When FeRh4ZnSnPb in I-4m2 is calculated with GGA-PBEsol, the net magnetization is 0.49 μB/atom.